rev-vdW-DF2 predicts that the band of the antisymmetric N-C stretch of CH3 bonded to N (mixed with the rock of CH3 bonded to N; the higher in wavenumber of 2 such; one mode per cell) at the reacting site after the step SiMe3* → SiMe2* + Me* (earlier: SiMe3(NMe2) dissociates at its bond to NMe2) on uncovered (111) face of aluminum (lateral cell size 1.1 nm²) (remark: such values missed their lab check in r2SCAN+rVV10; the product may have lower forms) has a harmonic wavenumber of 1085 1/cm.

harmonic transition-state theory on rev-vdW-DF2 predicts that the reaction Ru(CH2CHCH2)2(cod)* → Ru(cyclo[CCH2CH2CHCHCH2CH2CH])(CH2CHCH2)2* + H* on Ru(0001) precovered with 7.5 O per nm² (1.59 nm² cell, cod: 1,5-cyclooctadiene) (remark: this method missed its lab check on clean surfaces' barriers; the barrier may be too high, as the path starts above the reactants' lowest state; any barrier to entering the layer is left out; may be too fast, as any rise to the separated fragments isn't counted) has a log10 of the reactive sticking coefficient at 300 °C, neglecting site blocking by the layer of -2.5.

ωB97X-D3(BJ) predicts that the transition state of the gas-phase protolysis Si(CH3)3(N(CH3)2) + HBr → SiBr(CH3)2(N(CH3)2) + CH4 (singlet path) has a length of the developing hydrogen–carbon bond of 1.25 Å and a Mayer bond order between the bond-forming H and C atoms of 0.51.

r2SCAN+rVV10 predicts that the reaction O-H* + (O)2Zr(NMe2)2* → (O)3Zr(NMe2)* + HNMe2 (later ligand exchange; following O-H* + Zr(NMe2)4 → O-Zr(NMe2)3* + HNMe2 and then O-H* + O-Zr(NMe2)3* → (O)2Zr(NMe2)2* + HNMe2; the grafted Zr is bonded to three O of the surface) on hydroxylated monoclinic HfO2(001), with 7.6 bridging OH per nm² (periodic cell with a 1.06 nm² cross section) (remark: may be largely strain) has a zero-point vibrational energy correction to the reaction energy with the products separated of -0.03 eV.

harmonic transition-state theory on r2SCAN+rVV10//rev-vdW-DF2 predicts that the reaction Ni(CH2CHCH2)2* → Ni(CH2CHCH2)* + CH2CHCH2* on Ni-terminated δ-Ni2Si(100) (axes b < a < c) precovered with 6.7 CH3 per nm² (1.05 nm² cell) (remark: the same calculation in rev-vdW-DF2 missed its lab check on clean surfaces' barriers; the layer rearranges into a higher form than its reference, and a lower one may exist; DFT didn't follow the whole path; may be too fast, as any rise to the separated fragments isn't counted) has a base-10 logarithm of the forward reaction rate constant in s⁻¹ at 200 °C of -4.5, a base-10 logarithm of the forward reaction rate constant in s⁻¹ at 300 °C of -1.7, a base-10 logarithm of the forward reaction rate constant in s⁻¹ at 400 °C of 0.2 and a log10 of the reactive sticking coefficient at 300 °C, neglecting site blocking by the layer of -13.8.

HISS predicts that a-In-Ga-O (In:Ga = 1:5) containing an H_i defect (independent structural model 3 with 180 atoms) (remark: a learned potential made the glass; the activation energy is too high, to judge by measurements) has a macroscopic migration barrier, highest saddle on the easiest long-range path minus deepest-site energy, q = +1 of 1.68 eV.

PBEsol ΔSCF on r2SCAN+rVV10 geometries gives a Zn atom (bonded to 2 C, and to O and 2 Zn of the surface) of intact adsorbed ZnEt2 on (0001)-oriented wurtzite-phase ZnO, surface-hydroxylated to 5.6 bridging OH groups/nm² (adsorbed at an areal density of 0.92/nm²) (remark: its lab check passed, but had no case like this; the slab has an unscreened polarization field; the slab's own field lowers the top's lines by roughly 0.2 eV against the substrate's; at best metastable, as a reacted form is lower; a bond of the surface opens) an EB(Zn 2p3/2) − EB(substrate Zn 2p3/2) of 1.01 eV.

RPBE-D3//r2SCAN+rVV10 predicts that HBr on clean α-Al2O3(1-102) (coverage 0.82 per nm², reacted: split into Br (on Al) and H (on O), 1 Br-H bond opened) (remark: not checked against measurements; other products may be lower) has an E_ads for reactive adsorption from the gas phase (negative if exothermic) of -1.92 eV.

PBE0-D3(BJ)/SMD//B3LYP-D4 gives hydrolytic cleavage of the silicon–germanium bond of the SiGe model compound Si(GeH3)2(OH)-GeH3 by H3O⁺ in aqueous acid (adduct-free direct pathway, 1 M etchant, 3 added explicit waters) (remark: this method missed its lab check; the change with temperature is unreliable; probably too high, as the hydronium must stay beside the bond; ωB97M-V's barriers for Ge and SiGe are far above those from measured etch rates) a per-bond log10 TST rate (rate in s⁻¹) for 1 M etchant at T = 80 °C of -9.7 and a per-bond log10 TST rate (rate in s⁻¹) for 1 M etchant at T = 160 °C of -7.6.

HSE06 gives the complex formed by fluorine at the oxygen position and yttrium at the zirconium position (FO–YZr) in ZrSiO4 in I4_1/amd (charge +1, spin 1/2, about C1 symmetry, nucleus: Y with 7 O at 2.15 to 2.62 Å and 1 F at 2.34 Å, part of the defect, 2.62 Å from the atom with the most spin) (remark: the isotropic part lacks core polarization) an isotropic HFCC of ⁸⁹Y of 3.93 MHz and a ⁸⁹Y uniaxial hyperfine constant (A∥ − a_iso)/2 of -1.09 MHz.

PBEsol ΔSCF on HSE06 geometries gives an Al atom (bonded to 5 O at 1.71 to 2.08 Å; 3.2 Å from the defect's centre; 0.8 Å into the amorphous Al2O3 from the interface) at an O vacancy (charge +2; 0.1 Å into the amorphous Al2O3 from the interface) in a stack of amorphous HfO2 on amorphous Al2O3 (remark: atoms' shifts narrowly missed their lab check; one small model of the interface; includes a wider rearrangement of the stack; atoms move off their sites; a lower structure may be missing; the frozen core made Al's shifts 12% off in test molecules) an Al 2p chemical shift from the average binding energy in the bulk-like region of the amorphous Al2O3 in the absence of the defect of -0.19 eV, an Al 2p core-level shift in the initial-state approximation, relative to the average for atoms inside the amorphous Al2O3 in the absence of the defect of 0.02 eV and a final-state contribution to the Al 2p core-level shift relative to the mean line inside defect-free amorphous Al2O3 of -0.21 eV.

PBEsol predicts that the complex formed by silver at the tantalum position and a tantalum vacancy (AgTa–VTa) in θ-TaN (at the energy minimum of the migration path) (remark: not checked against measurements) has a trace of the relaxation volume tensor of -1.5 Å3.